Within transition-state theory on optB88-vdW//r2SCAN+rVV10 (no better than guessing on published processes), the initial uptake of bis(acetylacetonato)dioxomolybdenum after the inhibitor acetic acid (100 Pa; a full layer wherever it stays) on bare Mo(110) versus amorphous Si3N4 with 4.3 NH2 and 4.3 NH per nm² (precursor at 10 Pa) (remark: r2SCAN+rVV10 missed its lab check on sticking probabilities; first steps on ideal surfaces, not a film's selectivity; one patch of a glass that a learned potential made; the slab has a lower form; this approach missed its lab check on selectivity; uptake on Si3N4 is rough) is found to have an orders of magnitude by which uptake on Mo(110) is faster than on Si3N4 at 150 °C of 16.9.